Computed values

With HSE12+SOC, we obtain for orthorhombic Zn₅Se₂Te₃ (Imm2) an average electron effective mass of 0.12 m_0.
With DFT (LDA), we obtain for monoclinic Mg₂ZnCd₃Se₄Te₂ (Cm) an average electron effective mass of 0.11 m_0.
Calculations on a 2D form of rhombohedral Bi₂Se₂Te (R3m) (1L) with HSE06+D3 yield an average electron effective mass of 0.12 m_0.
Calculations on GaB3N3P (P3m1) with optPBE-vdW (remark: doubtful) yield an average electron effective mass of 0.51 m_0.
With optB88-vdW, we obtain for trigonal YSiTe₃ (P3̄1m) an average electron effective mass of 0.45 m_0.
Calculations on trigonal Cs₂LiIrBr₆ (P3̄m1) with DFT (r2SCAN) (remark: doubtful) yield an average electron effective mass of 1.22 m_0.
With rVV10, we obtain for a 2D form of monoclinic Zr₃Ti₂S₁₀ (C2/m) (2L) an average electron effective mass of 0.77 m_0.
With OFR2, we obtain for monoclinic MgCd₂STe₂ (Cm) an average electron effective mass of 0.14 m_0.
With r2SCAN+rVV10, we obtain for monoclinic Hf₂ZrSnS₈ (C2/m) (remark: doubtful: the gap is so narrow that the bands may be inverted) an average electron effective mass of 0.21 m_0.
Calculations on orthorhombic MgCdZn₄O₆ (Cmmm) with DFT (r2SCAN) yield an average electron effective mass of 0.21 m_0.
Calculations on cubic Sb₄SiS₈ (F4̄3m) with DFT (PBEsol) yield an average electron effective mass of 0.31 m_0.
With BLYP+D3, we obtain for BiSb5Se9 (P31m) an average electron effective mass of 0.16 m_0.
With hybrid DFT (HSE06), we obtain for rhombohedral NaSr₃PbB₃N₆ (R3̄m) an average electron effective mass of 0.59 m_0.
With hybrid DFT (HSE06), we obtain for monoclinic Cu₂HgGeSSe₃ (Cm) an average electron effective mass of 0.08 m_0.
Calculations on monoclinic Sb₃AsSe₈ (Cm) with r2SCAN+D3(BJ) yield an average electron effective mass of 0.32 m_0.
With DFT (LDA), we obtain for monoclinic K₂CdGeSe₃S (Cm) (remark: doubtful) an average electron effective mass of 0.50 m_0.
With DFT (r2SCAN), we obtain for tetragonal Cd₃Zn₂SeTe₄ (I4̄m2) an average electron effective mass of 0.10 m_0.
With DFT (PBEsol), we obtain for monoclinic Sr₂Sc₄SO₇ (C2/m) an average electron effective mass of 0.80 m_0.
Calculations on PbGe2F6 (C2/m) with OFR2 yield an average electron effective mass of 0.77 m_0.
With DFT (LDA), we obtain for monoclinic In₂GaTeSe₂ (Cm) an average electron effective mass of 0.07 m_0.
With DFT (LDA), we obtain for trigonal Al₄AsSb₃ (P3m1) (remark: doubtful: the gap is so narrow that the bands may be inverted) an average electron effective mass of 0.09 m_0.
Calculations on triclinic La₃LuW₆O₂₄ (P1) with DFT (r2SCAN) yield an average electron effective mass of 2.33 m_0.
Calculations on a 2D form of rhombohedral AgSCO₃F₃ (R3̄) (2L) with r2SCAN+D3(BJ) yield an average electron effective mass of 0.83 m_0.
With DFT (PBEsol), we obtain for monoclinic Au₂AlGaGe₂Se₈ (C2) an average electron effective mass of 0.09 m_0.
Calculations on monoclinic K₂SrZn₂Se₃S (Cm) with DFT (r2SCAN) yield an average electron effective mass of 0.28 m_0.
With MS-PBEl, we obtain for monoclinic TiSnPtS₄Se₂ (Cm) (remark: doubtful) an average electron effective mass of 1.54 m_0.
Calculations on Ba2Sc2O2Te3 (C2/m) with DFT (r2SCAN) yield an average electron effective mass of 0.55 m_0.
With DFT (r2SCAN), we obtain for NaAgInGaTe4 (I-4) an average electron effective mass of 0.11 m_0.
With TASK, we obtain for tetragonal Au₂ZnAt₄ (I4̄2m) an average electron effective mass of 0.12 m_0.
Calculations on a 2D form of rhombohedral ZrSe₂ (R3̄m) (1L) with TASK yield an average electron effective mass of 0.43 m_0.
Calculations on In4SeS7 (Cm) with r2SCAN+D3(BJ) yield an average electron effective mass of 0.24 m_0.
Calculations on rhombohedral Sb₂STe₂ (R3̄m) with HISS yield an average electron effective mass of 0.10 m_0.